Simulation summary

Formula	Space group	System	Theory	Quadrupole coupling eQVzz/h of ¹¹⁵In [MHz]	Field-gradient asymmetry η	Net spin on the atom (in its Voronoi cell) [electrons]	Net s spin on the atom (in its PAW sphere) [electrons]	Net p spin on the atom (in its PAW sphere) [electrons]	Net d spin on the atom (in its PAW sphere) [electrons]
bixbyite In2O3	Ia-3	Mg on In's site next to N on O's site, charge +1, spin 1/2, on the In site with 6 O at a mean 2.19 Å, about C1 symmetry, nucleus: In with 5 O at 2.16 to 2.20 Å and 1 N at 2.27 Å, 2.27 Å from the atom with the most spin	DFT-HSE06	127	0.57	-0.002	-0.004	-0.002	0.003